Relaxed structures from a DFT study of Bi on P's site at the P core of the 90° Shockley partial in InP (F-43m)

They can include metastable forms and reference structures, such as a clean host or a free molecule. Learned potentials proposed many of the starting structures, and made any amorphous part.

The defect in the dipole's cell (BiIn288P287), relaxed in r2SCAN:
576
Lattice="20.4103 -20.5032 0.021 22.9027 20.5032 -0.0398 0 0 16.707" pbc="T T T"
P 11.418 -10.661 0.023
P 21.136 -7.263 0.003
P 28.272 -7.297 0.001
In 30.669 -6.489 0.023
In 8.951 -6.361 0.016
In 23.545 -6.401 0
P 30.713 -3.934 0.012
P 8.852 -3.808 0.014
P 23.694 -3.839 -0.004
In 3.965 -2.976 0.006
In 18.928 -2.986 -0.004
In 1.115 0.427 0.003
In 8.186 0.406 0.034
P 36.868 2.94 -0.007
P 22.075 2.989 -0.01
In 17.378 3.896 -0.005
In 24.491 3.866 -0.012
P 17.444 6.439 0.003
P 24.601 6.421 -0.006
P 31.883 6.373 0.034
In 19.833 7.281 -0.005
In 27.021 7.267 0.001
In 34.31 7.26 -0.004
P 12.648 9.784 -0.015
P 19.843 9.831 0.001
P 27.055 9.828 -0.006
In 15.044 10.614 0.029
In 22.237 10.694 -0.01
In 29.471 10.696 0.006
P 22.185 13.251 -0.016
P 29.44 13.256 -0.016
In 17.39 14.02 -0.012
In 24.588 14.107 -0.022
P 3.538 -0.439 0.067
In 31.863 3.792 0.103
P 15.006 13.162 0.081
In 33.138 -3.308 0.223
In 14.543 0.592 0.195
Bi 33.779 -0.571 0.891
In 12.055 0.594 1.463
P 36.241 -0.626 1.842
P 12.754 -3.716 1.928
In 12.674 -6.293 2.029
In 25.38 0.446 1.986
In 40.857 0.446 2.039
P 11.425 3.037 2.013
In 6.755 3.894 2.031
In 13.787 3.937 2.046
In 9.065 7.274 2.029
In 23.225 17.511 2.048
P 22.851 20.058 2.046
P 17.62 -17.508 2.09
In 20.032 -16.65 2.094
P 19.912 -14.095 2.093
P 27.081 -14.063 2.066
In 15.031 -13.262 2.099
In 22.318 -13.243 2.091
P 15.036 -10.683 2.094
P 22.283 -10.686 2.089
P 29.448 -10.687 2.077
In 31.859 -9.91 2.089
In 10.216 -9.754 2.115
In 17.464 -9.823 2.094
In 24.682 -9.825 2.089
P 31.849 -7.371 2.093
P 17.516 -7.257 2.099
P 24.715 -7.269 2.088
P 10.232 -7.169 2.102
In 19.943 -6.405 2.092
In 27.114 -6.426 2.088
P 27.22 -3.865 2.08
P 5.224 -3.811 2.106
P 20.097 -3.845 2.096
In 36.554 -3.154 2.112
In 22.52 -2.969 2.078
In 29.615 -3.032 2.105
In 7.647 -2.911 2.14
In 15.28 -2.927 2.058
P 30.006 -0.481 2.052
P 15.906 -0.442 2.115
P 22.941 -0.429 2.056
In 4.788 0.432 2.131
In 18.277 0.423 2.105
P 4.391 2.977 2.07
P 18.509 2.979 2.082
P 25.713 2.992 2.064
In 35.549 3.72 2.098
In 28.169 3.823 2.079
In 20.9 3.853 2.082
P 35.508 6.321 2.073
P 21.007 6.41 2.084
P 28.246 6.392 2.083
P 13.842 6.471 2.081
In 16.247 7.255 2.092
In 23.406 7.281 2.084
In 30.673 7.257 2.124
P 16.248 9.8 2.113
P 23.438 9.84 2.081
P 30.705 9.835 2.093
In 18.637 10.66 2.091
In 25.847 10.701 2.08
P 18.585 13.212 2.089
P 25.813 13.262 2.071
In 20.97 14.087 2.074
In 28.228 14.134 2.076
P 20.836 16.642 2.054
In 34.241 -6.57 2.234
P 7.24 -0.374 2.252
P 33.003 2.96 2.283
P 34.193 -4.033 2.394
In 32.187 0.577 2.924
P 12.321 -0.419 3.853
In 37.17 0.437 4.036
In 11.645 -2.882 4.087
P 26.392 -0.444 4.145
P 39.625 -0.438 4.089
In 28.761 0.425 4.077
P 14.925 2.97 4.119
P 7.875 3.104 4.141
In 39.297 3.848 4.136
In 10.266 3.936 4.111
P 10.257 6.477 4.12
P 24.439 16.65 4.14
In 19.651 17.52 4.142
P 21.227 -17.518 4.181
In 23.628 -16.661 4.183
P 16.279 -14.097 4.181
P 23.506 -14.107 4.179
In 25.902 -13.253 4.172
In 18.7 -13.243 4.18
P 11.422 -10.666 4.196
P 18.676 -10.685 4.178
P 25.853 -10.701 4.174
In 28.251 -9.876 4.168
In 13.837 -9.76 4.172
In 21.09 -9.832 4.177
P 21.135 -7.274 4.176
P 28.248 -7.332 4.174
P 13.861 -7.178 4.151
In 30.661 -6.597 4.183
In 16.312 -6.363 4.182
In 23.538 -6.407 4.173
In 9.031 -6.23 4.193
P 30.634 -4.068 4.171
P 23.674 -3.851 4.169
P 37.721 -3.925 4.219
P 16.43 -3.801 4.189
P 9.067 -3.626 4.198
In 3.94 -2.986 4.183
In 18.896 -2.966 4.177
In 26.076 -2.995 4.165
P 3.543 -0.445 4.174
P 19.359 -0.436 4.233
In 1.141 0.435 4.151
In 14.717 0.398 4.192
In 21.785 0.437 4.174
P 29.358 2.945 4.196
P 22.088 2.987 4.164
P 36.863 2.976 4.165
In 17.313 3.826 4.162
In 24.504 3.858 4.154
P 17.411 6.384 4.179
P 24.618 6.42 4.163
In 19.804 7.247 4.171
In 12.654 7.28 4.169
In 27.035 7.286 4.165
In 34.317 7.253 4.166
P 12.643 9.819 4.175
P 19.83 9.803 4.174
P 27.081 9.854 4.163
In 15.056 10.593 4.214
In 22.224 10.677 4.169
In 29.5 10.744 4.173
P 22.176 13.235 4.161
P 29.509 13.323 4.157
In 17.405 14.027 4.195
In 24.577 14.095 4.156
P 31.869 6.414 4.256
P 15.04 13.129 4.273
In 8.364 0.587 4.38
In 31.836 3.856 4.364
In 32.923 -3.127 4.455
P 32.188 -0.646 5.235
In 10.848 0.588 5.651
P 30.1 -0.64 6
P 36.119 -0.495 6.14
In 40.858 0.437 6.167
P 11.432 3.036 6.175
In 20.89 3.838 6.248
In 13.823 3.852 6.223
P 13.837 6.408 6.238
In 9.067 7.274 6.22
In 23.403 7.267 6.25
P 25.804 13.245 6.241
In 28.216 14.113 6.238
P 20.846 16.648 6.231
In 23.232 17.522 6.231
P 22.877 20.073 6.205
P 17.607 -17.515 6.267
In 20.024 -16.658 6.269
P 19.904 -14.101 6.271
P 27.083 -14.066 6.274
In 22.313 -13.251 6.269
In 15.075 -13.216 6.27
P 15.053 -10.651 6.257
P 22.276 -10.693 6.268
P 29.451 -10.681 6.259
In 31.856 -9.881 6.286
In 10.218 -9.756 6.283
In 17.48 -9.812 6.265
In 24.675 -9.834 6.26
P 17.527 -7.254 6.257
P 24.701 -7.28 6.264
P 31.847 -7.339 6.295
P 10.232 -7.172 6.279
In 27.103 -6.46 6.266
In 19.95 -6.405 6.262
In 12.672 -6.295 6.264
P 20.098 -3.851 6.256
P 27.175 -3.906 6.265
P 5.203 -3.839 6.261
P 12.742 -3.713 6.269
In 29.566 -3.145 6.252
In 22.518 -2.979 6.26
In 36.511 -3.043 6.272
In 7.615 -2.917 6.264
In 15.248 -2.912 6.3
P 6.996 -0.431 6.314
P 22.929 -0.439 6.268
In 4.629 0.427 6.296
In 18.119 0.428 6.307
In 25.323 0.467 6.262
P 4.382 2.984 6.257
P 18.486 2.972 6.253
P 25.684 3.007 6.257
In 6.757 3.887 6.257
In 28.122 3.863 6.251
In 35.648 3.856 6.285
P 21.002 6.399 6.257
P 28.229 6.423 6.265
P 35.558 6.415 6.257
In 16.233 7.233 6.271
In 30.65 7.301 6.322
P 16.249 9.781 6.299
P 23.435 9.827 6.253
P 30.696 9.867 6.275
In 18.64 10.638 6.267
In 25.845 10.686 6.251
P 18.604 13.188 6.272
In 20.98 14.09 6.251
In 34.238 -6.528 6.358
P 15.659 -0.377 6.416
P 33.223 2.962 6.43
P 34.191 -3.978 6.459
In 33.846 0.486 6.847
P 10.577 -0.434 8.026
In 29.076 0.445 8.211
In 37.361 0.398 8.173
In 25.896 -13.203 8.346
P 25.873 -10.653 8.349
In 28.278 -9.824 8.346
P 13.893 -7.227 8.328
P 37.696 -3.93 8.348
P 16.481 -3.842 8.346
In 26.087 -2.963 8.346
In 11.272 -2.901 8.259
P 19.356 -0.454 8.348
P 39.751 -0.454 8.282
P 26.606 -0.432 8.269
In 21.754 0.442 8.337
P 36.88 2.935 8.35
P 7.933 2.982 8.322
P 22.069 2.989 8.344
P 29.382 2.983 8.316
P 15.004 3.102 8.335
In 10.294 3.892 8.274
In 17.38 3.891 8.348
In 24.483 3.869 8.344
In 39.295 3.854 8.327
P 10.255 6.439 8.3
P 24.596 6.423 8.348
In 12.658 7.244 8.324
In 19.836 7.277 8.349
In 34.304 7.26 8.348
P 12.65 9.787 8.337
P 27.052 9.833 8.347
In 22.241 10.691 8.344
P 22.191 13.247 8.339
P 29.438 13.264 8.339
In 17.395 14.024 8.346
In 24.593 14.105 8.333
P 24.463 16.66 8.317
In 19.644 17.493 8.321
P 21.223 -17.519 8.359
In 23.619 -16.656 8.362
P 16.28 -14.09 8.362
P 23.512 -14.097 8.357
In 18.701 -13.237 8.361
P 11.415 -10.661 8.376
P 18.674 -10.676 8.358
In 13.843 -9.796 8.353
In 21.089 -9.824 8.356
P 21.134 -7.264 8.356
P 28.303 -7.269 8.354
In 8.952 -6.359 8.369
In 16.333 -6.395 8.351
In 23.542 -6.402 8.354
In 30.705 -6.44 8.375
P 30.786 -3.873 8.363
P 8.854 -3.806 8.367
P 23.684 -3.841 8.351
In 3.97 -2.975 8.361
In 18.925 -2.988 8.352
P 3.549 -0.438 8.422
In 1.13 0.431 8.362
In 8.189 0.408 8.386
P 17.448 6.433 8.356
P 31.877 6.374 8.39
In 27.014 7.273 8.355
P 19.848 9.827 8.358
In 15.044 10.621 8.378
In 29.465 10.707 8.363
P 15.009 13.171 8.429
In 14.545 0.59 8.549
In 31.859 3.793 8.46
In 33.19 -3.088 8.62
P 33.942 -0.618 9.258
In 12.056 0.594 9.816
P 36.011 -0.628 10.106
P 12.753 -3.715 10.282
P 17.629 -17.506 10.442
In 20.04 -16.645 10.448
P 19.914 -14.092 10.446
P 27.083 -14.061 10.42
In 22.321 -13.241 10.444
P 15.035 -10.684 10.447
P 22.285 -10.684 10.441
P 29.449 -10.684 10.43
In 31.86 -9.909 10.44
In 17.463 -9.823 10.448
In 24.685 -9.823 10.441
P 31.846 -7.37 10.444
P 24.719 -7.268 10.439
In 19.941 -6.406 10.446
In 27.118 -6.426 10.437
In 12.673 -6.292 10.383
P 27.221 -3.866 10.428
In 22.516 -2.968 10.436
In 29.616 -3.041 10.439
In 15.279 -2.927 10.413
P 30.024 -0.497 10.353
P 22.936 -0.428 10.417
In 25.371 0.449 10.356
In 40.864 0.45 10.386
P 4.393 2.978 10.425
P 11.426 3.037 10.365
P 18.509 2.978 10.438
P 25.703 2.995 10.418
In 35.544 3.723 10.431
In 28.155 3.833 10.428
In 6.757 3.896 10.385
In 13.788 3.937 10.399
In 20.899 3.852 10.439
P 35.506 6.321 10.421
P 21.007 6.408 10.441
P 28.24 6.401 10.435
P 13.843 6.47 10.432
In 9.066 7.277 10.382
In 16.249 7.251 10.441
In 23.405 7.281 10.441
P 23.439 9.839 10.437
P 30.702 9.843 10.445
In 18.639 10.659 10.444
In 25.848 10.701 10.436
P 18.589 13.213 10.444
P 25.815 13.262 10.426
In 20.975 14.084 10.427
In 28.229 14.136 10.433
P 20.842 16.639 10.409
In 23.229 17.511 10.402
P 22.854 20.058 10.396
In 15.03 -13.263 10.451
In 10.215 -9.751 10.468
P 17.515 -7.257 10.453
P 10.232 -7.167 10.456
P 5.227 -3.81 10.461
P 20.094 -3.845 10.452
In 36.522 -3.143 10.453
In 7.65 -2.911 10.495
P 15.905 -0.442 10.472
In 4.796 0.434 10.486
In 18.276 0.423 10.465
In 30.667 7.267 10.474
P 16.252 9.796 10.456
In 34.228 -6.553 10.563
P 7.247 -0.373 10.606
P 33.026 2.891 10.588
P 34.174 -4.013 10.735
In 32.327 0.422 10.963
P 12.319 -0.418 12.207
In 37.125 0.425 12.344
In 11.645 -2.882 12.442
P 39.595 -0.439 12.404
In 28.831 0.428 12.402
P 21.228 -17.518 12.535
In 23.629 -16.66 12.537
P 16.278 -14.1 12.532
P 23.506 -14.106 12.532
In 25.901 -13.254 12.526
In 18.699 -13.245 12.532
P 11.422 -10.667 12.546
P 18.677 -10.685 12.53
P 25.852 -10.702 12.527
In 28.249 -9.878 12.522
In 13.836 -9.76 12.525
In 21.091 -9.831 12.529
P 21.138 -7.273 12.528
P 28.245 -7.336 12.526
P 13.861 -7.177 12.504
In 30.659 -6.604 12.538
In 16.312 -6.362 12.537
In 23.542 -6.404 12.524
In 9.032 -6.231 12.548
P 30.636 -4.078 12.509
P 16.431 -3.8 12.544
P 23.683 -3.847 12.52
In 3.941 -2.986 12.537
In 18.897 -2.966 12.534
In 26.086 -2.986 12.514
P 3.548 -0.445 12.525
P 26.445 -0.439 12.487
In 1.148 0.436 12.499
In 14.715 0.399 12.547
In 21.787 0.437 12.536
P 14.924 2.971 12.473
P 22.088 2.987 12.521
P 29.354 2.954 12.533
P 36.856 2.971 12.497
P 7.875 3.103 12.495
In 17.312 3.827 12.516
In 39.294 3.843 12.481
In 10.267 3.934 12.464
In 24.503 3.859 12.512
P 17.41 6.385 12.532
P 24.617 6.421 12.52
P 10.257 6.475 12.471
In 19.803 7.247 12.526
In 12.654 7.279 12.52
In 27.034 7.287 12.521
In 34.312 7.252 12.513
P 12.643 9.817 12.525
P 19.83 9.803 12.529
P 27.081 9.855 12.519
In 22.224 10.677 12.524
In 29.501 10.743 12.529
P 22.177 13.234 12.516
P 29.51 13.323 12.513
In 17.398 14.042 12.538
In 24.578 14.094 12.511
P 24.442 16.648 12.494
In 19.644 17.521 12.486
P 37.705 -3.904 12.558
P 9.068 -3.627 12.554
P 19.36 -0.435 12.592
In 31.834 3.824 12.643
P 31.872 6.392 12.58
In 15.057 10.588 12.552
P 15.04 13.123 12.591
In 8.364 0.587 12.736
In 32.928 -3.146 12.807
P 32.246 -0.649 13.407
In 10.847 0.588 14.007
P 30.193 -0.634 14.304
P 36.143 -0.486 14.481
In 40.851 0.439 14.49
P 11.432 3.036 14.529
P 22.872 20.073 14.541
P 17.599 -17.515 14.615
In 20.019 -16.659 14.621
P 19.901 -14.102 14.623
P 27.079 -14.071 14.627
In 22.311 -13.252 14.622
In 15.082 -13.207 14.621
P 22.275 -10.693 14.62
P 29.445 -10.691 14.613
P 15.057 -10.644 14.609
In 31.85 -9.896 14.638
In 10.219 -9.759 14.635
In 17.484 -9.808 14.618
In 24.673 -9.833 14.612
P 31.838 -7.356 14.65
P 17.532 -7.251 14.61
P 24.702 -7.278 14.615
P 10.232 -7.174 14.633
In 27.104 -6.454 14.615
In 19.955 -6.403 14.615
In 12.672 -6.296 14.617
P 27.188 -3.898 14.612
P 5.202 -3.841 14.616
P 20.106 -3.848 14.609
P 12.742 -3.713 14.623
In 29.583 -3.132 14.581
In 22.528 -2.977 14.612
In 36.495 -3.045 14.626
In 7.614 -2.918 14.618
P 22.955 -0.439 14.618
In 25.36 0.46 14.603
P 4.38 2.981 14.612
P 18.486 2.975 14.609
P 25.692 3.004 14.609
In 20.89 3.84 14.604
In 6.755 3.883 14.611
In 13.822 3.853 14.576
In 28.129 3.86 14.595
In 35.66 3.878 14.622
P 13.836 6.409 14.592
P 21.001 6.4 14.612
P 28.235 6.419 14.616
P 35.566 6.432 14.605
In 16.231 7.237 14.623
In 9.065 7.266 14.573
In 23.403 7.268 14.606
P 16.244 9.786 14.647
P 23.435 9.827 14.609
P 30.701 9.852 14.623
In 18.635 10.643 14.616
In 25.845 10.685 14.607
P 18.596 13.194 14.615
P 25.804 13.244 14.597
In 20.974 14.092 14.601
In 28.216 14.111 14.594
P 20.839 16.65 14.577
In 23.227 17.522 14.579
In 34.244 -6.589 14.691
In 15.248 -2.912 14.654
P 6.994 -0.432 14.668
In 4.626 0.425 14.651
In 18.117 0.43 14.663
P 33.212 3.045 14.724
In 30.662 7.281 14.658
P 34.202 -4.054 14.773
P 15.658 -0.376 14.771
In 33.852 0.588 14.943
P 10.575 -0.435 16.382
In 37.398 0.412 16.524
In 11.271 -2.902 16.613
P 26.647 -0.435 16.615
P 39.783 -0.449 16.615
In 29.134 0.441 16.563
In 10.293 3.89 16.629
P 21.214 -17.523 16.711
In 23.612 -16.662 16.715
P 16.28 -14.088 16.715
P 23.505 -14.104 16.71
In 18.702 -13.237 16.715
In 25.889 -13.213 16.7
P 18.675 -10.676 16.712
P 25.86 -10.666 16.703
In 13.845 -9.794 16.706
In 21.09 -9.824 16.71
In 28.263 -9.847 16.699
P 13.895 -7.226 16.682
In 16.335 -6.393 16.703
P 37.694 -3.934 16.693
P 16.484 -3.841 16.699
In 26.101 -2.963 16.696
P 19.363 -0.453 16.697
In 21.763 0.441 16.682
P 7.932 2.98 16.676
P 29.393 2.981 16.663
P 15.003 3.104 16.689
In 39.287 3.854 16.68
P 10.254 6.437 16.655
In 12.656 7.242 16.679
P 24.457 16.662 16.668
In 19.64 17.496 16.668
